Simulation summary

## Sr2Ti7O16 (space group R-3)
DFT (r2SCAN) results
Sr root mean square displacement (1D RMSD) at 298 K: 0.067 Å
Ti root mean square displacement (1D RMSD) at 298 K: 0.070 Å
O root mean square displacement (1D RMSD) at 298 K: 0.073 Å